{"compound": "bare anatase TiO2(101)", "system": "Cl atom (in Cl3Hf; bonded to Hf) of the adsorbed product of the step HfCl4 → HfCl3* + Cl*, coverage 0.86 per nm²", "method": "HSE06 ΔSCF on r²SCAN+rVV10 geometries", "remark": "its lab check passed, but had no case like this; the product may have lower forms", "Cl 2p3/2 core-level binding energy (CLBE, from the surface's pre-adsorption vacuum level, aligned to one measured peak) [eV]": 203.78}